[DFT (r2SCAN)] interstitial H near the interface of SiO2 on relaxed Si0.75Ge0.25(001), 8.6 Å into the Si0.75Ge0.25 from interface 1, bonded to 2 Si at charge +1, bonded to 1 Si at charge -1 (remark: one site in one model; a metastable level in HSE06; the same calculation in HSE06 missed its lab check): thermodynamic charge transition level ε(+1/0) referenced to the Si₀.₇₅Ge₀.₂₅ valence band maximum = 0.48 eV
[hybrid DFT (HSE06)] B on Si's site with added H near the interface of HfO2/SiO2 on Si0.75Ge0.25(001) strained to Si, 7.3 Å into the Si0.75Ge0.25 from interface 1, the upper (001) face of Si0.75Ge0.25 against SiO2 (remark: one site in one model; one charge is only metastable; the passivant doesn't stay bonded at the defect; this method missed its lab check): thermodynamic charge transition level ε(0/-2) referenced to the Si₀.₇₅Ge₀.₂₅ valence band maximum = 1.09 eV, thermodynamic charge transition level ε(-1/-2) referenced to the Si₀.₇₅Ge₀.₂₅ valence band maximum = 1.00 eV
[hybrid DFT (HSE06)] interstitial H near the interface of pseudomorphic Si on Si0.75Ge0.25(001), 4.1 Å into the Si from interface 1, bonded to 2 Si at charge +1, bonded to 1 Si at charge -1 (remark: one site in one model; a metastable level; this method missed its lab check): thermodynamic charge transition level ε(+1/0) referenced to the Si₀.₇₅Ge₀.₂₅ valence band maximum = 0.69 eV, depth of the (+1/0) level below the Si₀.₇₅Ge₀.₂₅ conduction band minimum = 0.32 eV, thermodynamic transition level ε(+1/0) relative to the Si valence band maximum = 0.85 eV, Ec − E(+1/0), Si = 0.13 eV, thermodynamic charge transition level ε(0/-1) referenced to the Si₀.₇₅Ge₀.₂₅ valence band maximum = 0.47 eV, depth of the (0/-1) level below the Si₀.₇₅Ge₀.₂₅ conduction band minimum = 0.54 eV